Computed values

We ran DFT (PBEsol) on a (010) slab of orthorhombic HgZn2SSe2 in Imm2, orthorhombic (8.1 Å thick layer) and found that its IP is 5.39 eV.

We ran r2SCAN+rVV10 on a neutral Ga vacancy (9-fold site) in Lu5Ga3O in Fmmm (36-atom cell, from the pure elements) and found that its formation energy is 2.87 eV.